[HSE06] CuSnGe2O6 in R3: calculated Eg = 0.0 eV
[HSE06] TiMnRhGe in F-43m: calculated Eg = 1.0 eV